{"compound": "Co₄Fe₂MnTaAs₄", "space_group": "Pm, monoclinic", "method": "SevenNet-l3i5 (machine-learned potential)", "bulk modulus [GPa]": 134}
{"compound": "K2H2SSe", "space_group": "P-1", "method": "HSE06", "median energy of the optical transitions [eV]": 8.924}
{"compound": "Hf2Sn", "space_group": "Cmcm", "method": "r²SCAN", "density [g/cm³]": 12.39, "mean distance to the nearest neighbour [Å]": 2.906, "mean distance from Hf to its 11 nearest neighbours [Å]": 3.138}
{"compound": "CdHg4Se3Te2", "space_group": "C2", "system": "Cl substituting for Se (site 1 of 3), 1 in 9", "method": "PET-OMat-S (machine-learned potential)", "substitution energy [eV]": -0.7}